Q: What does r²SCAN+SOC give for Al2CuIr (space group Cmme)?
A: The density of states within about 0.2 eV of the Fermi level is 0.076 states/eV per atom.

Q: What does DFT (PBE) give for the (001) surface of PdAs2 (space group Pa-3) (8.9 Å film)?
A: The density of states within about 0.2 eV of the Fermi level is 0.423 states/eV per atom.

Q: What does DFT (PBEsol) give for α-elemental bismuth (remark: doubtful: the k-mesh, or the interpolation on it, may be too coarse)?
A: The density of states within about 0.2 eV of the Fermi level is 0.046 states/eV per atom.

Task: estimate the MS2 result for the (110) surface plane of Al2Cu (space group Pmmm) (8.7 Å film).
Answer: density of states within about 0.2 eV of the Fermi level 0.411 states/eV per atom

Task: estimate the DFT (PBEsol) result for the (10-10) surface plane of AlNW2 (space group P63/mmc) (9.8 Å film).
Answer: density of states within about 0.2 eV of the Fermi level 0.530 states/eV per atom

Task: estimate the DFT (PBEsol) result for the (100) surface of Lu2Al2GeSi (space group Imm2) (5.9 Å film) (remark: doubtful: the cell's symmetry or starting geometry may have kept it from a lower structure).
Answer: density of states within about 0.2 eV of the Fermi level 0.689 states/eV per atom

Task: estimate the DFT-LDA result for the (100) surface plane of B31 nickel monosilicide (10.3 Å film).
Answer: density of states within about 0.2 eV of the Fermi level 0.412 states/eV per atom

Task: estimate the LDA (VWN) result for hexagonal close-packed ruthenium metal.
Answer: density of states within about 0.2 eV of the Fermi level 0.807 states/eV per atom and mean Fermi velocity 6.726 10⁵ m/s